Crystal & Space group & Case & Theory & Remark & Defect formation enthalpy ΔH_f [eV] \\
\hline
skutterudite CeRu4P12 & - & neutral vacancy on the Ru sublattice (V(Ru)), 34-atom cell, chemical potentials of the pure elements & HSE06 & doubtful: it includes the strain energy of another functional's geometry & 6.73 \\
Hf2TiSe3Te3 & P3m1 & neutral vacancy on the Te sublattice (V(Te)) (site 3 of 3), 36-atom cell, chemical potentials of the pure elements & PET-OMat-S (machine-learned potential) & doubtful: it includes the strain energy of another functional's geometry & 1.98 \\
In2Al2PSb3 & Pm & neutral vacancy on the Sb sublattice (V(Sb)) (site 1 of 3), 32-atom cell, chemical potentials of the pure elements & LDA & doubtful: it includes the strain energy of another functional's geometry & 1.63 \\
WCo2Ga & P4/mmm & neutral Ga on the W site (Ga(W)), 32-atom cell, chemical potentials of the pure elements & r2SCAN & - & 0.22 \\
TiCu2Al3 & Pm & neutral Ti-on-Al antisite (site 1 of 3), 24-atom cell, from the pure elements & MS-B86bl & doubtful: it includes the strain energy of another functional's geometry & 0.29 \\
Pd14CuBi & Amm2 & neutral vacancy on the Pd sublattice (V(Pd)) (site 5 of 7), 32-atom cell, chemical potentials of the pure elements & BEEF-vdW & doubtful: it includes the strain energy of another functional's geometry & 0.99 \\
ZrMoZn4 & F-43m & neutral vacancy on the Zn sublattice (V(Zn)), 24-atom cell, chemical potentials of the pure elements & HSE06 & doubtful: it includes the strain energy of another functional's geometry & 2.00 \\
Ti2NbAl9 & I4/mmm & neutral Nb on the Ti site (Nb(Ti)), 48-atom cell, chemical potentials of the pure elements & r2SCAN & - & -0.17 \\
LaPtSbO6 & P312 & neutral vacancy on the Sb sublattice (V(Sb)), 54-atom cell, chemical potentials of the pure elements & r2SCAN+D3(BJ) & - & 11.03 \\
Ti2VAu & P4_2/mmc & neutral vanadium on the Ti site, 32-atom cell, chemical potentials of the pure elements & PBEsol & - & 0.40 \\
YPd4Sb2 & P42/mnm & neutral Pd vacancy, 28-atom cell, from the pure elements & PBEsol & - & 1.07 \\
In7AlP8 & Fmm2 & neutral Li interstitial defect (Li(i)), 32-atom cell, chemical potentials of the pure elements & PET-OMat-S+D3(BJ) (machine-learned potential) & - & -0.72 \\
Ga5AlN5As & P3m1 & neutral vacancy on the Ga sublattice (V(Ga)) (site 2 of 5), 48-atom cell, chemical potentials of the pure elements & SevenNet-l3i5 (machine-learned potential) & - & 3.52 \\
Sr3Ta4O12 & Im-3 & neutral N interstitial defect (N(i)), 38-atom cell, chemical potentials of the pure elements & SCAN+rVV10 & doubtful: it includes the strain energy of another functional's geometry & 1.41 \\
YIr4Ge6 & I-42m & neutral H interstitial, 33-atom cell, from the pure elements & r2SCAN & - & 0.95 \\
YZnGa2 & P4/mmm & neutral vacancy on the Zn sublattice (V(Zn)), 32-atom cell, chemical potentials of the pure elements & r2SCAN+SOC & doubtful: it includes the strain energy of another functional's geometry & 0.98 \\
Ca2IrB & R3m & neutral vacancy on the Ca sublattice (V(Ca)) (site 2 of 2), 28-atom cell, chemical potentials of the pure elements & r2SCAN & - & 1.70 \\
La2RhPtP2 & P3m1 & neutral Rh on the P site (Rh(P)) (next to 3 Rh), 54-atom cell, chemical potentials of the pure elements & HSE06 & doubtful: it includes the strain energy of another functional's geometry & 2.96 \\
In2GaAl3Sb6 & P-4m2 & neutral Al self-interstitial (Al(i)), 24-atom cell, chemical potentials of the pure elements & SevenNet-0 (machine-learned potential) & - & 1.41 \\
LiCd2GaS4 & I-42m & neutral vacancy on the Li sublattice (V(Li)), 32-atom cell, chemical potentials of the pure elements & PBEsol & - & 3.67 \\
Ca3YAu4 & Im-3m & neutral Au on the Ca site (Au(Ca)), 32-atom cell, chemical potentials of the pure elements & MACE-MPA-0 (machine-learned potential) & - & 1.02 \\
Li2MgZnN2 & R3m & neutral vacancy on the Zn sublattice (V(Zn)), 24-atom cell, chemical potentials of the pure elements & r2SCAN & - & 2.98 \\
LiMgFeO3 & C2 & neutral vacancy on the Li sublattice (V(Li)), 36-atom cell, chemical potentials of the pure elements & PBEsol & - & 3.10 \\
Pd4AuIn3 & P4/mmm & neutral Au on the Pd site (Au(Pd)), 32-atom cell, chemical potentials of the pure elements & PBEsol & - & 0.75 \\
CuZn2Al & I4/mmm & neutral vacancy on the Cu sublattice (V(Cu)), 36-atom cell, chemical potentials of the pure elements & r2SCAN & - & 0.41 \\
RaCuB2O5 & C2 & neutral vacancy on the B sublattice (V(B)), 27-atom cell, chemical potentials of the pure elements & HSE06 & doubtful: it includes the strain energy of another functional's geometry & 10.43 \\
TiPt2CuAl2 & P2/m & neutral vacancy on the Al sublattice (V(Al)) (next to 2 Al, 2 Cu, 4 Pt and 2 Ti), 36-atom cell, chemical potentials of the pure elements & SOGGA & doubtful: it includes the strain energy of another functional's geometry & 2.42 \\
SrCaNiZn & R3m & neutral Ca-on-Zn antisite, 28-atom cell, from the pure elements & vdW-DF2 & doubtful: it includes the strain energy of another functional's geometry & 1.67 \\
TaNb7As2P6 & Cm & neutral As vacancy (next to 6 Nb), 32-atom cell, from the pure elements & r2SCAN & - & 3.87 \\
VMo2 & I4/mmm & neutral H interstitial defect (H(i)), 27-atom supercell, Mo-rich conditions & HSE06 & doubtful: it includes the strain energy of another functional's geometry & -0.07 \\
Ba2CrNbO6 & Fm-3m & neutral O vacancy, 40-atom cell, from the pure elements & TM & not the ground state; doubtful: it includes the strain energy of another functional's geometry & 5.69 \\
AuCuSn2 & P1 & neutral Cu self-interstitial (Cu(i)), 24-atom cell, chemical potentials of the pure elements & PBEsol & - & 0.19 \\